[r2SCAN+rVV10 with HSE06 band edges] hexagonal MoTe₂(0001)/zinc-blende ZnTe(110) junction: VBM of MoTe₂ relative to ZnTe = 0.330 eV, CBM of MoTe₂ relative to ZnTe = -0.495 eV
[r2SCAN+rVV10 with HSE06 band edges] P-4m2 InGaP2(001) [zincblende (100)] on P42/nmc Zn3P2(001): VBM of InGaP₂ relative to Zn₃P₂ = -0.663 eV, CBM of InGaP₂ relative to Zn₃P₂ = -0.0539 eV
[r2SCAN+rVV10 with HSE06 band edges] monoclinic Sb₂AsS₂(201̄)/tetragonal TlInSe₂(211) junction: VBM of Sb₂AsS₂ relative to TlInSe₂ = 0.231 eV, CBM of Sb₂AsS₂ relative to TlInSe₂ = -0.111 eV
[r2SCAN+rVV10 with HSE06 band edges] cubic RbBr(110)/orthorhombic LaYO₃(100) junction: VBM of RbBr relative to LaYO₃ = -1.13 eV, CBM of RbBr relative to LaYO₃ = -2.12 eV
[r2SCAN+rVV10 with HSE06 band edges] Fm-3m CaO(100) on R-3m BaSiF6(11-20): VBM of CaO relative to BaSiF₆ = 4.47 eV, CBM of CaO relative to BaSiF₆ = -0.530 eV
[r2SCAN+rVV10 with HSE06 band edges] trigonal BaZnO₂(011̄2)/cubic ScNiSb(100) junction: VBM of BaZnO₂ relative to ScNiSb = -2.88 eV, CBM of BaZnO₂ relative to ScNiSb = 0.738 eV
[r2SCAN+rVV10 with HSE06 band edges] trigonal SnS₂(0001)/hexagonal MoTe₂(0001) junction: VBM of SnS₂ relative to MoTe₂ = -1.78 eV, CBM of SnS₂ relative to MoTe₂ = -0.704 eV
[r2SCAN+rVV10 with HSE06 band edges] hexagonal MoSe₂(0001)/rhombohedral Ba₂NF(101̄4) junction: VBM of MoSe₂ relative to Ba₂NF = -0.587 eV, CBM of MoSe₂ relative to Ba₂NF = -1.02 eV